First-principles data

## wurtzite GaN (space group P63mc), vacancy of Ga, charge 0, spin 3/2, about C3v symmetry, nucleus: Ga with 4 N at 1.95 to 1.96 Å, 3.56 Å from the atom with the most spin, mean of 3 alike
DD-PBE0 on HSE06 geometries results
quadrupole coupling eQVzz/h of ⁶⁹Ga: 2.38 MHz
net spin on the atom (in its Voronoi cell): -0.001 electrons